Calculated properties

compound, symmetry, functional, energy of cohesion [eV atom⁻¹]
Ta2AlC MAX phase, P63/mmc, DFT (r2SCAN), 7.37
antifluorite Be₂B, Fm3̄m, DFT (r2SCAN), 4.54